Calculated properties

Within SCAN+rVV10, Pd3In2 [I4/mmm] (lattice fixed to that of Pd3Al2) is found to have a density of states within about 0.2 eV of the Fermi energy of 0.300 states/eV per atom.
Within PET-OMat-S (machine-learned potential), Hf3Ag [P4/mmm] is found to have an E_f of -0.06 eV atom⁻¹.
Sn2Cd3STe4 [R3m] was studied in rMS-RPBEl, where its E_f equals -0.29 eV atom⁻¹.
Within r2SCAN+SOC, Rh2ZnIn [P4/mmm] is found to have a density of states within about 0.2 eV of the Fermi energy of 0.313 states/eV per atom and a mean magnitude of the group velocity on the Fermi surface of 6.296 10⁵ m/s.
Within TPSS, ScZrRuCo [P4mm] is found to have a calculated energy gap of 0.00 eV.
AlNbO4 [F-43m] (at 8 GPa) was studied in DD-r2SCANH, where its calculated lowest direct band-gap energy E_dir equals 9.305 eV.
Within rVV10, ZrTi3F8 [R3m] is found to have a bulk modulus B0 of 57 GPa.
Within optB86b-vdW, In5N2PSbAs [Cm] is found to have a density of states within about 0.2 eV of the Fermi energy of 0.144 states/eV per atom.
Within PBEsol, Y2TeSe [P4mm] is found to have a ρ(300 K) of 36.9 μΩ-cm.
Within r2SCAN, Cs2MoF5 [P4/mmm] (remark: not the ground state) is found to have an electron effective mass of 0.76 m0.
Within GFN1-xTB (tight binding), rock-salt TiC [Fm-3m] (remark: without LO-TO splitting) is found to have a highest optical phonon frequency at Γ of 380 1/cm.
Within PBEsol, Ti3Zn6Si2Ge [C2/m] is found to have a calculated energy gap of 0.00 eV.
Within PBEsol, InAl2Sn [Fm-3m] (lattice fixed to that of InGa2Sn) (remark: doubtful) is found to have a density of states within about 0.2 eV of the Fermi energy of 0.448 states/eV per atom and a mean magnitude of the group velocity on the Fermi surface of 12.03 10⁵ m/s.
Lu2AlInO6 [P2_1/c] was studied in MACE-MPA-0+D3(BJ) (machine-learned potential), where its atomic volume equals 11.2 Å³/atom.
LiCuZn2 [Immm] was studied in r2SCAN, where its density of states within about 0.4 eV of the Fermi energy equals 0.250 states/eV per atom.
Within r2SCAN+D3(BJ), Zr2VS2Se4 [P3m1] (remark: without LO-TO splitting) is found to have a highest optical phonon frequency at Γ of 335 1/cm.